First-principles data

Formula  Space group  Theory  Remark  ΔE_mix vs. R3̄m Ba₂SeTe and R3̄m Sr₂SeTe [meV atom⁻¹]
Ba4Sr2Se3Te3  P-1  optB88-vdW  doubtful: it includes the strain energy of another functional's geometry  13.29
Ba1 Se3 Sr5 Te3  Cm, monoclinic  HSE06 hybrid DFT  doubtful: it includes the strain energy of another functional's geometry  6.986
Ba2 Se3 Sr4 Te3  C2/m, monoclinic  optB88-vdW  doubtful: it includes the strain energy of another functional's geometry  13.94